Calculated properties

When S substituting for Br in H2Cd2O2BrCl (P3m1) (1 in 4) is calculated with DFT-PBEsol (remark: doubtful), the M_tot per cell is 0.375 μB and the largest local magnetic moment (spin contribution) is 0.179 μB.

We ran DFT-r2SCAN on the (001) surface of BaCuO2 (Cmcm) (4.0 Å film) and found that its ionization potential (IP) is 3.87 eV.

Experiment gives MgO3Ti (hexagonal, R-3) a density of 3.85 g/cm³ (298 K). When monoclinic MgO3Ti (C2/m, #12) is calculated with DFT-PBE, the unit-cell parameter a is 12.94 Å, the b lattice parameter is 3.191 Å, the unit-cell edge length c is 5.850 Å, the volumetric mass density is 3.374 g/cc, the average distance from each atom to its closest neighbor is 1.867 Å and the β (conventional cell) is 101.7 °.

We ran PBE+D3 on monoclinic HKS(110) surface (P2_1/m, #11) (slab thickness = 9.5 Å) and found that its conduction band minimum below the vacuum level is 1.35 eV.